Calculated properties

| Formula | System | Functional | Remark | Result |
|---|---|---|---|---|
| amorphous In-Sn oxide (In:Sn = 5:1) | - | hybrid DFT (HSE06) | a learned potential made the glass; not checked against measurements | mean electron effective mass, me* 0.208 m_0 |
| magnesium-doped ZrO₂ in the polar Pca2_1 phase, Mg on 3.12% of cation sites with compensating V_O on 1.56% of O sites | film orientation (001), biaxial strain +2%, one Zr₃₁MgO₆₃ SQS, switching path: uniform, via tetragonal | r2SCAN+rVV10 | not checked against measurements; the band's highest image may be no saddle; the tetragonal structure is no minimum here, so the path may pass by others | ΔEsw (switching barrier) 31.0 meV per formula unit |